First-principles data

formation of 2 SiH3_ads from Si2H6_ads on the Mo(110) surface initially covered with 2.3 × 10¹⁴ Cp per cm², in-plane cell area 1.75 nm² by harmonic transition-state theory on r2SCAN+rVV10//rev-vdW-DF2 (remark: the same calculation in rev-vdW-DF2 missed its lab check on clean surfaces' barriers; the path may rise further; any barrier to entering the layer is left out; only an estimate, as no saddle converged) => log10 of the reaction probability per collision from the gas (300 °C, if the layer doesn't block it) -0.1
surface reaction SiH(CH3)3* → SiH(CH3)2* + CH3* on the (0001) facet of Ru precovered with 2.5 acac nm⁻², 1.59 nm² cell, acac: acetylacetonate by harmonic transition-state theory on r2SCAN+rVV10//rev-vdW-DF2 (remark: the same calculation in rev-vdW-DF2 missed its lab check on clean surfaces' barriers; the saddle has no imaginary mode on a rigid slab; any barrier to entering the layer is left out; DFT didn't follow the whole path; an earlier saddle may be higher; may be too fast, as any rise to the separated fragments isn't counted) => log10 of the reaction probability per collision from the gas (300 °C, if the layer doesn't block it) -6.4